Calculated properties

With HSE06, we obtain for Ba2La4Sb3O2 in I4/mmm a calculated E_g of 0.00 eV. With r2SCAN+SOC, we obtain for the (101) facet of Ru2IrSi3 in P4/mmm (slab thickness = 8.4 Å) (remark: doubtful: it includes the strain energy of another functional's geometry) an E_surf of 1.82 J/m2. With HSE06, we obtain for the (100) facet of marcasite iron disulfide in Pnnm (slab thickness = 11.0 Å) (remark: doubtful) a work function φ of 4.82 eV. Calculations on a neutral Ge vacancy (5-fold site) in SrIrGe3 in I4mm (25-atom cell) with PBEsol yield a density of states within about 0.4 eV of the Fermi energy of 0.406 states/eV per atom. Calculations on the (010) facet of Sc2Cr2CSi2 in C2/m (slab thickness = 8.6 Å) with LDA yield a calculated E_g of 0.00 eV. With HSE06, we obtain for the (11-20) facet of RbMgSbBr6 in P312 (slab thickness = 10.6 Å) an average distance from each atom to its closest neighbor of 2.684 Å, a slab thickness between the outermost nuclei of 10.71 Å and a separation of the closest pair of atoms of 2.447 Å. Calculations on a neutral Sn-on-Cd antisite in PbCdSn2Se4 in P2/m (32-atom cell, from the pure elements) with r2SCAN yield a formation enthalpy of 0.34 eV. With PBEsol, we obtain for Fe5Co6Si in Immm an E_f of -0.14 eV/atom. Calculations on the (100) surface of YTaAl in P4/nmm (8.1 Å film) with r2SCAN yield a work function φ of 3.49 eV. With HSE06, we obtain for Fe2P (diiron phosphide) in Pnma a net spin moment of 1.03 μB/atom. As measured, Fe2P (hexagonal, P-62m) has a saturation moment per atom of 0.98 μB. Calculations on aluminum-site lead (PbAl) (site 2 of 3) in In3Al3P5Sb in P3m1 (substituted fraction x = 1/12) with HSE06 yield a density of states within about 0.4 eV of the Fermi energy of 0.069 states/eV per atom. With HSE06, we obtain for a neutral zirconium-site vacancy (VZr) in MgZrCo in Cmcm (36-atom supercell) (remark: doubtful) a net spin magnetisation per cell of 9.459 μB. Calculations on neutral nickel on the platinum site (NiPt) (next to 2 Fe, 6 Ni and 4 Pt) in FePt3Ni2 in Cmmm (36-atom supercell) with HSE06 (remark: doubtful: the cells may be in different spin or electronic states, so their differences needn't come from the stated change) yield a density of states within about 0.4 eV of the Fermi energy of 0.290 states/eV per atom, a spin polarisation near the Fermi level of -29.84 %, a net spin magnetisation per cell of 41.94 μB and a maximum spin magnetic moment on a single atom of 3.676 μB. Calculations on neutral sulfur on the tellurium site (STe) (next to 4 Hg) in CdHg3S2Te2 in Amm2 (32-atom supercell, elemental reference states) with r2SCAN yield a formation enthalpy of -0.09 eV. Calculations on a (010) slab of Y7Pd2S2 (roughly 15 angstroms thick, using the ordered phase's crystallographic axes) with SG4 yield a density of states within about 0.2 eV of the Fermi energy of 1.087 states/eV per atom. With HSE06, we obtain for BaIr2B2 in I4/mmm a density of states within about 0.2 eV of the Fermi energy of 0.161 states/eV per atom. Calculations on the (100) surface of CdZnSe2 in Pmn21 (8.2 Å film) with optPBE-vdW yield an ionization potential of 6.04 eV. Calculations on Cs2YbCl4 in I4/mmm with PBEsol yield an E_f of -2.31 eV/atom. Calculations on gold-site palladium (PdAu) (next to 2 In, 4 Mg and 3 Y) in Mg2Y3Au3In in Cm (substituted fraction x = 1/9) with HSE06 yield a density of states within about 0.4 eV of the Fermi energy of 0.570 states/eV per atom. Calculations on the (11-20) facet of RhCo3Ni2 in P3m1 (slab thickness = 3.8 Å) with HSE06 (remark: doubtful: it includes the strain energy of another functional's geometry) yield an E_surf of 1.78 J/m2. Calculations on sulfur-site phosphorus (PS) in PdS (palladium sulfide) in P-3m1 (+2% (0001) epitaxial strain, dopant fraction 1/18) with PBEsol yield a ΔE_sub of -0.43 eV. Calculations on a neutral lithium-site vacancy (VLi) (site 4 of 6) in Li3TaO4 (lithium orthotantalate) in P2/c (48-atom supercell) with r2SCAN+SOC yield a net spin magnetisation per cell of 1 μB, a maximum spin magnetic moment on a single atom of 0.347 μB and a maximum on-site orbital magnetic moment (absolute value) of 0.003 μB. With PBEsol, we obtain for the (11-20) facet of CsLiHgF6 in P312 (slab thickness = 8.2 Å) an average distance from each atom to its closest neighbor of 2.014 Å, a slab thickness between the outermost nuclei of 7.691 Å and a separation of the closest pair of atoms of 1.804 Å. With PET-OMat-S (machine-learned potential), we obtain for Ti substituting for Mn (site 2 of 2) in CrMn3S6 in R-3 (1 in 9) a ΔE_sub of -2.00 eV.